First-principles data

r2SCAN on HSE06 geometries predicts that Li on Zn's site next to interstitial F in InGaZnO4 [P2/m] (Ga and Zn ordered in rows, charge +1, spin 3/2, about C1 symmetry) has a net spin on all the F atoms of 0.05 electrons, a net spin on all the Ga atoms of -0.05 electrons, a net spin on all the In atoms of -0.01 electrons, a net spin on all the Li atoms of 0.00 electrons, a net spin on all the O atoms of 2.89 electrons and a net spin on all the Zn atoms of 0.11 electrons. DD-PBE0 on HSE06 geometries gives F on N's site next to Fe on Ga's site in wurtzite GaN [P63mc] (charge +1, spin 2, about Cs symmetry) a net spin on all the F atoms of 0.00 electrons, a net spin on all the Fe atoms of 3.60 electrons, a net spin on all the Ga atoms of 0.07 electrons and a net spin on all the N atoms of 0.34 electrons. HSE06 gives Ga_In–F_i in bixbyite indium oxide (net charge 0, electron spin 1/2, host In site with 6 bonds to O averaging 2.18 Å, symmetry close to C1) a net spin on all the F atoms of 0.05 electrons, a net spin on all the Ga atoms of -0.01 electrons, a net spin on all the In atoms of -0.01 electrons and a net spin on all the O atoms of 0.97 electrons.